Simulation summary

rock-salt-structured MgO with 2 Ge-for-Mg substitutions and 2 Mg vacancies among 16 formula units, lowest-energy ordering found, stress-free, P4/mmm symmetry, pseudocubic a ≤ b ≤ c, single-domain clamped crystal at 0 K / DFT (LDA) (remark: not checked against measurements; functionals disagree on whether it's polar; r2SCAN+rVV10 misses the rise in permittivity seen in real (Be,Mg)O films) / effective k value along a over ±1 MV/cm 52.3 / induced dipole moment per unit volume along a at 1 MV/cm 4.54 μC cm⁻² / capacitive energy density at an a-axis electric field of 1 MV/cm 1.56 J/cm³
rock-salt CaO with 4 Be for Ca in 16 formula units, one quasi-random cell, stress-free, space group P1, pseudocubic axes a ≤ b ≤ c, single domain at 0 K and fixed strain / DFT (LDA) (remark: not checked against measurements) / ΔD/(ε0 ΔE) along b between E = ±1 MV/cm 11.5 / electric-field-induced polarisation in the b direction under 1 MV/cm 0.93 μC cm⁻² / stored energy density ∫E dP from 0 to 1 MV/cm along b 0.46 J/cm³
perovskite-phase CaTiO₃ with 1 bismuth and 1 sodium co-substituted for calcium in every 8 formula units, most stable configuration found, fully relaxed, Pm symmetry, pseudocubic a ≤ b ≤ c, clamped single-domain values at 0 K / DFT-PBEsol (remark: the same calculation in r2SCAN+rVV10 missed its lab check; the perovskite cell's tilts and polarity may come from its cation order; the cell is polar, so this may be a frozen ferroelectric's response; r2SCAN+rVV10 overestimates undoped CaTiO3's permittivity) / effective k value along a over ±1 MV/cm 197 / induced dipole moment per unit volume along a at 1 MV/cm 17.32 μC cm⁻² / capacitive energy density at an a-axis electric field of 1 MV/cm 6.67 J/cm³
perovskite BaTiO₃ with 4 Ba replaced by La and 4 Ti by Sc in a supercell of 8 formula units, one special quasirandom structure, stress-free, SG Cc, pseudocubic axes a ≤ b ≤ c, single domain, 0 K, clamped / DFT-PBEsol (remark: the same calculation in r2SCAN+rVV10 missed its lab check; the cell is polar, so this may be a frozen ferroelectric's response) / ΔD/(ε0 ΔE) along b between E = ±1 MV/cm 56.1 / induced polarization ΔPb at 1 MV/cm (E ∥ b, polarity with the weaker response) 4.40 μC cm⁻² / energy stored per unit volume in a 1 MV/cm field along the stiffer of the ±b directions 2.15 J/cm³ / induced polarisation along the b axis at 1 MV/cm (softer polarity) 5.36 μC cm⁻² / dielectric energy density at 1 MV/cm applied in the more easily polarised sense of the b axis 2.81 J/cm³
8-formula-unit perovskite SrHfO₃ cell containing 2 K substituted for Sr and 1 vacant O site, most stable configuration found, fully relaxed, Pm symmetry, pseudocubic a ≤ b ≤ c, clamped single-domain values at 0 K / DFT-PBEsol (remark: not checked against measurements) / effective k value along a over ±1 MV/cm 29.9 / electric-field-induced polarisation at 1 MV/cm along the stiffer of the ±a directions 2.52 μC cm⁻² / capacitive energy density at an a-axis electric field of 1 MV/cm with the stiffer polarity 1.25 J/cm³ / P_ind at 1 MV/cm along the more polarizable of +a and −a 2.59 μC cm⁻² / energy-storage density W at E = 1 MV/cm (E ∥ a, softer sense) 1.30 J/cm³
rutile TiO2 with 1 Zn for Ti and 2 interstitial H in 16 formula units, lowest arrangement found, stress-free, space group P1, the ideal rutile cell's axes a ≤ b, single domain at 0 K and fixed strain / DFT-PBEsol (remark: the same calculation in r2SCAN+rVV10 missed its lab check; the rutile cell can't hold a distortion that may lower it; functionals disagree on whether it's polar; seems to include a switch that may be irreversible; the cell is polar, so this may be a frozen ferroelectric's response; undoped rutile TiO2 comes out much too soft) / secant permittivity along c between ±1 MV/cm 263 / change in c-axis polarization on applying 1 MV/cm along c with the stiffer polarity 20.01 μC cm⁻² / stored energy density U for a 1 MV/cm field in the less polarizable sense of the c axis 8.64 J/cm³ / ΔPc at 1 MV/cm (E ∥ c, softer sense) 26.43 μC cm⁻² / dielectric energy storage density at 1 MV/cm along the more polarizable of the +c and −c directions 8.68 J/cm³